[r2SCAN+rVV10] SnPO3F (P21/c): ΔEf = -2.3 eV atom⁻¹